Computed values

formula	symmetry	theory	remark	magnetic moment [μB per atom]
Cd4OS3	I-42m	r2SCAN+rVV10	-	0.0
BW2	I4/mcm	DFT (PBEsol)	-	0.0
Ba2O6SrW	C2/m	r2SCAN meta-GGA	-	0.0
Cd28O5S23	P-4m2	r2SCAN+rVV10	-	0.0
Zr12O13	C2	r2SCAN meta-GGA	-	0.0
C3Ta2TiV2	R-3m	r2SCAN meta-GGA	-	0.0
Al6Ni4SiZn3	P6_3/mmc	r2SCAN meta-GGA	-	0.0
diamond-cubic Ge	-	r2SCAN meta-GGA	-	0.0
ScZrTiOs3	P63mc	r2SCAN meta-GGA	-	0.0
AlN5Na2OSi3	P3_1	r2SCAN meta-GGA	-	0.0
Hf3O8Pd	P1	r2SCAN meta-GGA	-	0.0
Ba3ThN2Br	R3m	r2SCAN+rVV10	the magnetic order is undecided	0.1